* the gas-phase ion-pair formation e⁻ + Ir(thd)(CO) → Ir(CO)⁻ + thd⁺ (rearranged) + e⁻, thd: 2,2,6,6-tetramethyl-3,5-heptanedionato: B2GP-PLYP-D3(BJ)//ωB97X-D3(BJ) (remark: not checked against measurements) thermodynamic threshold energy at 0 K 8.32 eV
* ZnH⁺ formation from gas-phase ZnHF (e⁻ + ZnHF → ZnH⁺ + F + 2e⁻): B2GP-PLYP-D3(BJ)//ωB97X-D3(BJ) (remark: not checked against measurements) thermodynamic threshold energy at 0 K 13.33 eV